DFT (r2SCAN) run on ordered Sn0.5Ge0.5 (space group F-43m, No. 216) finished: density of states within about 0.4 eV of the Fermi energy = 0.046 states/eV per atom
DFT (PBE) run on rock-salt nickel oxide, neutral vacancy on the O sublattice, supercell of 32 atoms (remark: doubtful) finished: density of states within about 0.4 eV of the Fermi energy = 1.089 states/eV per atom
WC run on Ag3LaBa2O7 (space group Pmmm, No. 47) finished: density of states within about 0.4 eV of the Fermi energy = 0.228 states/eV per atom
DFT (PBEsol) run on Co2NiSi6 (space group Immm, No. 71) finished: density of states within about 0.4 eV of the Fermi energy = 0.230 states/eV per atom
PW91 run on Re2LaSiC (space group Cmcm, No. 63) finished: density of states within about 0.4 eV of the Fermi energy = 0.544 states/eV per atom
SCAN run on dinickel germanide (Ni2Ge) (space group P63/mmc, No. 194) finished: density of states within about 0.4 eV of the Fermi energy = 0.559 states/eV per atom
DFT (r2SCAN) run on ordered Ta0.6Nb0.4C (space group C2/m, No. 12), neutral vacancy on the C sublattice (site 1 of 3), supercell of 30 atoms finished: density of states within about 0.4 eV of the Fermi energy = 0.327 states/eV per atom
DFT (r2SCAN) run on Sn2Pb3Ge5 (space group R3m), Bi substituting for Sn (site 1 of 2), 12.5% Bi finished: density of states within about 0.4 eV of the Fermi energy = 0.130 states/eV per atom
DFT (PBEsol) run on Ga4NAs3 (space group Cm, No. 8) finished: density of states within about 0.4 eV of the Fermi energy = 0.078 states/eV per atom
DFT (r2SCAN) run on Pb3C2Ge (space group P3m1, No. 156) finished: density of states within about 0.4 eV of the Fermi energy = 0.187 states/eV per atom
DFT (LDA) run on (001) ZnMnTe2 surface (space group Pnnm, No. 58), 8.3-Å-thick slab finished: density of states within about 0.4 eV of the Fermi energy = 0.505 states/eV per atom, degree of spin polarisation around EF = -7.48 %, largest on-site spin moment = 3.660 μ_B
DFT (PBEsol) run on hcp ruthenium finished: density of states within about 0.4 eV of the Fermi energy = 0.785 states/eV per atom
DFT (PBE) run on NiAs-type platinum monobismuthide, Sn at the Bi position, with 6.25% tin finished: density of states within about 0.4 eV of the Fermi energy = 0.498 states/eV per atom
DFT (PBE) run on ZrNbN2 (space group P-3m1), neutral N vacancy (next to 6 Zr), 32-atom cell finished: density of states within about 0.4 eV of the Fermi energy = 0.348 states/eV per atom
DFT (PBE) run on NbTi3Si8 (space group Cm, No. 8), Hf at the Ti position (site 1 of 2), 1 in every 6 substituted finished: density of states within about 0.4 eV of the Fermi energy = 0.355 states/eV per atom
r2SCAN+SOC run on Re2C (space group P63/mmc, No. 194), neutral H in an interstitial position, supercell of 24 atoms finished: density of states within about 0.4 eV of the Fermi energy = 0.232 states/eV per atom
DFT (LDA) run on WGeSi (space group P4/nmm, No. 129) finished: density of states within about 0.4 eV of the Fermi energy = 0.211 states/eV per atom
DFT (r2SCAN) run on InLi (space group Pm-3m, No. 221), neutral In on the Li site, supercell of 32 atoms finished: density of states within about 0.4 eV of the Fermi energy = 0.293 states/eV per atom
DFT (LDA) run on SnInAg9Sb (space group P4mm, No. 99), neutral vacancy on the Ag sublattice (next to 8 Ag and 4 Sb), supercell of 24 atoms finished: density of states within about 0.4 eV of the Fermi energy = 0.362 states/eV per atom
DFT (PBE) run on Pd3Pt3GeSi2 (space group P31m, No. 157), neutral Si on the Pd site, supercell of 27 atoms finished: density of states within about 0.4 eV of the Fermi energy = 0.300 states/eV per atom
DFT (r2SCAN) run on MoTaS2Se2 (space group P3m1, No. 156), As at the S position (next to 3 Ta), 1 in every 8 substituted finished: density of states within about 0.4 eV of the Fermi energy = 0.350 states/eV per atom
WC run on Al5Ni (space group C2/m, No. 12), biaxially strained by +4.5% in the (001) plane ({111} in cubic notation) finished: density of states within about 0.4 eV of the Fermi energy = 0.413 states/eV per atom
PBE+D3(BJ) run on ordered SnS1.25Te0.75 (space group Cm, No. 8), Al at the Sn position (site 4 of 4), with 12.5% aluminum finished: density of states within about 0.4 eV of the Fermi energy = 0.247 states/eV per atom
DFT (LDA) run on ReTi2B2 (space group P4/mbm, No. 127), F at the B position, with 12.5% fluorine finished: density of states within about 0.4 eV of the Fermi energy = 0.380 states/eV per atom